Computed values

Crystal	Space group	Method	Remark	Energy relative to the composition-weighted average of ThPbI₆ and ThPbBr₆ in their P-31c forms [meV atom⁻¹]
Br₄I₂PbTh	Cc, No. 9	revM06	doubtful: it includes the strain energy of another functional's geometry	2.423